* Ca15FeS16 (I4/mmm): DFT (r2SCAN) density 2.68 g/cm³, energy above competing phases 32 meV/atom, cohesive energy 4.91 eV/atom
* Sc2Au (Pnma): DFT (r2SCAN) density 7.47 g/cm³, energy above competing phases -91 meV/atom, cohesive energy 4.54 eV/atom, states at Fermi level 0.57 per eV per atom
* zinc-blende gallium(III) arsenide: DFT (r2SCAN) density 5.28 g/cm³, energy above competing phases -454 meV/atom, cohesive energy 3.31 eV/atom [experimental value: density 5.31 g/cm³ (zincblende, 300 K), cohesive energy 3.26 eV per atom]
* LiSc₂Ru (Fm3̄m): DFT (r2SCAN) volume 17.3 Å³ per atom
* LiNi₂Si (Fm3̄m), (331) surface plane, no spin: DFT (r2SCAN) surface energy 1.52 J/m²
* HfAu₂Zn (Fm3̄m): r2SCAN+rVV10 density 15.36 g/cm³, energy above competing phases 12 meV/atom, cohesive energy 4.46 eV/atom, states at Fermi level 0.37 per eV per atom
* wolframite-type scandium orthotantalate: DFT (r2SCAN) theoretical least direct gap 4.64 eV
* CaCo2Si2 (I4/mmm): r2SCAN+rVV10 energy of formation -0.56 eV per atom
* Mg₂₆ZnO₂₇ (Fm3̄m): DFT (r2SCAN) density 3.75 g/cm³, energy above competing phases 3 meV/atom, cohesive energy 5.20 eV/atom
* D022 TiAl3 (I4/mmm): r2SCAN+rVV10 shear modulus 99 GPa, Young's modulus 231 GPa [experimental value: shear modulus 93 GPa (tI8, polycrystal, average of single-crystal constants), Young's modulus 216 GPa (DO_22, 298 K)]
* LaRhSn₂ (Cmcm), (001) surface plane: r2SCAN+rVV10 surface energy 1.17 J/m²
* Zr₂Ir₂Zn (Immm): DFT (r2SCAN) theoretical band gap 0.00 eV
* ScAuSi (P-6m2): DFT (r2SCAN) bulk modulus 125 GPa
* Ga₂₇As₂₆S (F4̄3m): DFT (r2SCAN) volume 22.8 Å³ per atom
* BaGaGeH (P3m1): hybrid DFT (HSE06) theoretical band gap 0.95 eV
* ZrCu₂Zn (Fm3̄m), (110) surface plane: r2SCAN+rVV10 surface energy 2.07 J/m²
* RuSi₃₁ (I4̄3m), (211) surface plane: DFT (r2SCAN) (remark: may be polar) surface energy 1.52 J/m²
* ZB indium(III) phosphide, interstitial fluorine atom: the study of a defect (r2SCAN, against HSE06's band edges) defect's formation energy in mid-gap, under the growth that favours it 1.02 eV
* Ba₂CuO₂I (R3̄m): r2SCAN+rVV10 density 5.03 g/cm³, energy above competing phases 8 meV/atom, cohesive energy 4.78 eV/atom
* LaSiBr (P3̄m1): r2SCAN+rVV10 net moment 0.00 μB per atom
* Cu26Sb (Fm-3m): DFT (r2SCAN) density 9.19 g/cm³, energy above competing phases 24 meV/atom, cohesive energy 3.82 eV/atom, states at Fermi level 0.28 per eV per atom
* YTa₃O₉ (P2₁/m): DFT (r2SCAN) volume 12.4 Å³ per atom
* NbSi₃₁ (I4̄3m), (100) surface plane: DFT (r2SCAN) surface energy 1.44 J/m²
* B2 ZrOs, (111) surface plane: DFT (r2SCAN) surface energy 2.90 J/m²
* LaRhIn₂ (Cmcm), (112) surface plane: r2SCAN+rVV10 surface energy 1.08 J/m²
* β-V2O5 (P21/m): DFT (r2SCAN) electronic permittivity by r2SCAN 6.11 [experimental value: V2O5 (Pmmn): electronic permittivity 4]
* Ga₂₇As₂₆Te (F4̄3m): DFT (r2SCAN) shear modulus 36 GPa, Young's modulus 91 GPa
* LiIrIn2 (Fm-3m): DFT (r2SCAN) energy of formation -0.40 eV per atom
* CeRhSi₂ (Cmcm): r2SCAN+rVV10 net moment 0.00 μB per atom
* BaAlSiH (P3m1), (0001) surface plane: r2SCAN+rVV10 (remark: may be polar) surface energy 1.09 J/m²
* Zr₂ON₂ (C2/m), nitrogen-site carbon: the study of a defect (r2SCAN, along one configuration coordinate) defect's Huang-Rhys factor 9.0
* Ba2CuO2Br (R-3m): r2SCAN+rVV10 density 4.85 g/cm³, energy above competing phases -6 meV/atom, cohesive energy 4.90 eV/atom